CuAl2Ta (No. 123) by SevenNet-l3i5 (machine-learned potential) -> compression modulus 148 GPa
Mg3HgTe3Se (No. 160) by DFT (LDA) -> mh* (harmonic average over directions) 0.271 mₑ
AgZr3 (No. 223) by TPSS -> DOS within ~0.2 eV of EF 1.325 states/eV per atom
HfZrTi2N4 (Pmmm) by PET-MAD-S 1.6 (machine-learned potential) -> ΔEf -1.92 eV/atom
ZrTiZn2Si4 (P4mm) by HSE03 -> average volume per atom 15.1 Å³ per atom
Ge4SF6 (R3) by SevenNet-l3i5+D3(BJ) (machine-learned potential) -> lowest q = 0 optical phonon frequency ν_opt (minus sign if imaginary) 69.88 1/cm
ZnMg4Se5 (No. 160) by PET-MAD-S 1.6 (machine-learned potential) -> ΔEf -1.34 eV/atom
Ti3Ta2Zr (No. 123) by rev-vdW-DF2 -> average volume per atom 18.3 Å³ per atom
In2TeS5 (No. 1) by DFT-PBEsol -> ε(0) 16.0
RuPbTeO6 (No. 149), at p = 5 GPa by DFT-HSE06 -> lattice parameter a 5.199 Å, cell parameter along the c axis 5.230 Å, density ρ 7.214 g/cm3, mean NN distance 1.994 Å, shortest Pb–neighbor distance in the first coordination shell 2.511 Å, largest Pb–ligand distance in the first coordination shell 2.511 Å
Nb3TaC2As2 (No. 156) by PET-OMat-S (machine-learned potential) (remark: without LO-TO splitting) -> top zone-centre optical mode 610 1/cm
CdAuCuGeS3Te (No. 1) by MACE-MPA-0 (machine-learned potential) -> lowest q = 0 optical phonon frequency ν_opt (minus sign if imaginary) 24.07 1/cm
IrRbSe2 (No. 166) by DFT-r2SCAN -> mh* (harmonic average over directions) 0.796 mₑ
anatase HfO2, +2% strain along the [001] axis, no transverse cell relaxation by BEEF-vdW -> E_strain 3.503 meV atom⁻¹, σ (uniaxial, tension positive) 4.267 GPa
Tl2MgTe4 (No. 166) by DFT (LDA) -> DOS within ~0.2 eV of EF 0.197 states/eV per atom
Sr2PbO4 (P21/m), at 4 GPa by DFT-r2SCAN (remark: without LO-TO splitting) -> top zone-centre optical mode 668 1/cm
AlMoB4 (No. 191) by DFT-HSE06 -> DOS within ~0.2 eV of EF 0.289 states/eV per atom, modulus of rigidity (Hill average) 137.3 GPa, VRH-averaged elastic modulus E 347.8 GPa, c11 578.0 GPa, c12 187.8 GPa, c13 70.89 GPa
1T-SnS2 by DFT (LDA) -> average volume per atom 21.6 Å³ per atom
ScAl5N6 (P-4m2), +1.6% biaxial strain in the (110) plane, other dimensions held by PET-MAD-S 1.6 (machine-learned potential) -> E_strain 7.202 meV atom⁻¹, average in-plane stress (tensile positive) 6.264 GPa
GaTaO4 (Pnc2) by DFT-HSE06 -> density ρ 8.197 g/cm3, mean NN distance 1.926 Å, lattice parameter a 4.936 Å, unit-cell parameter b 4.634 Å, cell parameter along the c axis 5.574 Å, mean bond length at the Ga site for 2-fold coordination 1.958 Å
Cs2GeCl5Br (No. 107), under uniaxial strain of +0.8% in the [110] direction by DFT-PBEsol (remark: without LO-TO splitting) -> top zone-centre optical mode 296 1/cm
Sn2Co2Ge (No. 164), in the Co2Al2Ge lattice by DFT-HSE06 -> DOS within ~0.2 eV of EF 0.252 states/eV per atom
Ru2YGeAs (No. 107) by MACE-MPA-0 (machine-learned potential) -> c44 44.55 GPa, ν_VRH 0.306, isotropic aggregate VP 5.173 km s⁻¹, S-wave velocity of the polycrystalline material 2.735 km s⁻¹, θD from elastic constants 348.1 K
Sr2SiO4 (No. 139) by DFT-HSE06 -> calculated bandgap 5.78 eV
La2SrS2F4 (No. 139), (001) in-plane biaxial strain of +0.5% by HISS+SOC -> calculated bandgap 3.10 eV
WNb3Ta2 (No. 166) by DFT-r2SCAN -> average volume per atom 18.2 Å³ per atom
CoVSi (No. 186) by DFT-HSE06 -> calculated bandgap 0.00 eV
MoPt2S6 (C2/m) by rVV10 -> DOS within ~0.2 eV of EF 0.272 states/eV per atom, spin polarization near EF 68.84 %, largest single-site spin moment (m_max) 1.279 μB
In2Al2PSb3 (Pmm2) by TM -> ΔEf -0.06 eV/atom
BiSc3SeTe5 (No. 8), (100) in-plane biaxial strain of +2% by r2SCAN+rVV10 -> lattice parameter a 20.24 Å, unit-cell parameter b 4.195 Å, cell parameter along the c axis 7.356 Å, density ρ 5.677 g/cm3, mean NN distance 2.886 Å, shortest Se–neighbor distance in the first coordination shell 2.864 Å
Mo3TiS6Te2 (No. 156) by HSE06+D3(BJ) -> compression modulus 66 GPa
Y3As2Bi (No. 164) by DFT-HSE06 -> lowest q = 0 optical phonon frequency ν_opt (minus sign if imaginary) 82.96 1/cm